{"formula": "NiPtCd2Al8 intermetallic", "sg": "#10", "case": "+1.5% biaxial (001) strain at constant perpendicular cell length", "xc": "PBEsol", "⟨dNN⟩ [angstrom]": 2.489, "minimum distance from Pt to its nearest neighbors [angstrom]": 2.469, "maximum distance from Pt to its first-shell neighbors [angstrom]": 2.617}
{"formula": "In2Te3 (indium(III) telluride)", "sg": "#44", "case": "+3% strain along the [001] axis, no transverse cell relaxation", "xc": "PBE+D3(BJ)", "strain energy Es [meV/atom]": 3.299, "uniaxial stress (tension positive) [GPa]": 0.949}
{"formula": "HfGeSi4O12", "sg": "#5", "xc": "PBEsol", "calculated Eg^dir [eV]": 4.808}
{"formula": "In2Al3As4Sb", "sg": "#160", "case": "ε_[11-20] = -0.8%, uniaxial", "xc": "PBEsol", "average Poisson strain [%]": 0.212}